Calculated properties

compound, symmetry, case, method, M_tot(with vacancy) − M_tot(pristine) [Bohr magnetons]
sulphotsumoite (Bi₃Te₂S), -, neutral point defect V_Te, r²SCAN+rVV10, 0.00
Na2NiSnO4, P2/c, neutral Sn vacancy, r²SCAN+U, 0.00
Cr2GeC MAX phase, P63/mmc, neutral Ge vacancy, r²SCAN, 7.66
Zn₃Mn₂Ta₆O₂₀, P1, neutral point defect V_O, r²SCAN+U, 0.02